Simulation summary

Crystal, Space group, System, Theory, Lower end of the stable charge-state range [e]
Cd1 Mg3 Te4, "P4̄3m, no. 215", "Ta replacing Cd (Ta_Cd), ordered alloy", HSE, 0.00